Calculated properties

Our DFT code (LDA) gives B-type CoSi<sub>2</sub>/Si (1/3 Al in plane 0, doping 2.05 × 10²⁰ cm⁻³) an interfacial separation energy of 3.52 J/m^2, a depth of the Fermi level E<sub>F</sub> inside the slab's energy bands of 0.00 eV, a log10 of the n-type specific contact resistivity of -8.87 Ω cm² and a base-10 logarithm of the contact resistivity to p-type material of -8.86 Ω cm².

rev-vdW-DF2 predicts that HgCl<sub>2</sub> (P-3m1, trigonal) has a formation energy per atom of -0.7 eV atom⁻¹. Measurements on HgCl2 (Pnma) find a formation enthalpy of -230.3 kJ/mol, or -0.7956 eV/atom (298 K).

r²SCAN predicts that Th<sub>4</sub>C<sub>3</sub>N (Pm-3m, cubic) has a magnetic moment per atom of 0.0 Bohr magnetons per atom.

VASP (PBE) predicts that TiC on 2.5 nm HfO2 and 0.7 nm SiO2, oxygen plane with 3 N, contact plane with 3 Al and 1 Ga has a threshold voltage of 0.588 V, a log10 of the gate leakage current density of -8.92 A/cm² and a Φ<sub>m</sub>,eff of 4.80 eV.

GGA-PBE predicts that Ir<sub>2</sub>BaB<sub>2</sub> (001) (I4/mmm, tetragonal) has a γ<sub>surf</sub> of 0.8 J/m^2.

r²SCAN predicts that Rh<sub>7</sub>La<sub>3</sub>Li<sub>2</sub> (R-3m, rhombohedral) has a cell volume per atom of 18 Å^3/atom.

Our DFT code (PBEsol) predicts that Si: the Si(001) surface with 1 B, 1 Cl and 4 H added, structure e9f254 has an energy relative to the initial configuration of -0.53 eV.

r²SCAN+rVV10 gives ZrCuKTe<sub>3</sub> (Cmcm, orthorhombic) a magnetic moment per atom of 0.0 Bohr magnetons per atom.

r²SCAN ΔSCF with a full core hole gives the H<sub>3</sub>CO-Si-Si(NH)-F dimer structure a ΔE<sub>B</sub>(O 1s) of -0.41 eV and a Si 2p CLS (right atom) of 1.26 eV.

r²SCAN predicts that CrScSr<sub>3</sub>O<sub>6</sub> (R-3c, rhombohedral) has a magnetic moment per atom of 0.0 Bohr magnetons per atom.

r²SCAN gives the (10-10) surface of ScAlCO (P63mc) (another cut) (remark: may be polar) a γ<sub>surf</sub> of 3.0 J/m^2.

HSE06 defect and phase energies in mass action gives cadmium-doped InSe with a dopant concentration of 10^17.5 cm⁻³, grown at 600 °C and anion share 0 a dopant supersaturation of -0.107 eV.

r²SCAN gives Rb2HfF6 (P-3m1) a formation energy per atom of -3.7 eV atom⁻¹.

r²SCAN+rVV10 gives GaPt<sub>5</sub>CsP<sub>2</sub> (P4/mmm, tetragonal) a magnetic moment per atom of 0.0 Bohr magnetons per atom.

r²SCAN+rVV10 gives ThCr2Si2-type Pd<sub>2</sub>SrSb<sub>2</sub> a magnetic moment per atom of 0.0 Bohr magnetons per atom.

r²SCAN gives Nb<sub>3</sub>LiO<sub>4</sub> (P-4m2, tetragonal) (no spin) a density ρ of 6.99 g/cm^3, an E<sub>coh</sub> per atom of 5.84 eV atom⁻¹ and a DOS at E<sub>F</sub> of 0.628 per eV per atom.

r²SCAN+rVV10 gives MgH<sub>2</sub>F<sub>4</sub> (111) (Fdd2, orthorhombic) a γ<sub>surf</sub> of 0.3 J/m^2.

GGA-PBE predicts that Ga<sub>2</sub>Pt<sub>3</sub>LiCs (P-4m2, tetragonal) has a calculated electronic band gap of 0.0 eV.

r²SCAN predicts that a neutral Si vacancy in CaAl12Si4O27 (P-3) (Si-rich) has a ΔE<sub>f</sub> of 13.4 eV.

HSE06, with the vacuum from r²SCAN+rVV10 gives ZnRa<sub>2</sub>P<sub>2</sub> (100) (Ibam, orthorhombic) an ionization energy (HSE06) of 2.54 eV and a HSE06 electron affinity of 1.27 eV.

r²SCAN gives Ho2LuNi2 (C2/m) a density ρ of 9.62 g/cm^3, a decomposition energy ΔE<sub>d</sub> (compound minus competing phases) of 2 meV atom⁻¹ and a DOS at E<sub>F</sub> of 0.70 per eV per atom.

r²SCAN gives L12 Co<sub>3</sub>Ti a calculated electronic band gap of 0.0 eV.

r²SCAN gives NiLaGe (P-6m2, hexagonal) a density ρ of 7.03 g/cm^3, an E<sub>coh</sub> per atom of 4.90 eV atom⁻¹ and a DOS at E<sub>F</sub> of 0.866 per eV per atom.

the study of adsorption in HSE06 (starting from r²SCAN's structures) predicts that Ag<sub>3</sub>SBr (100) (Fmm2, orthorhombic) has a ΔE<sub>ads</sub>(CO) at the HSE06 level of -0.19 eV.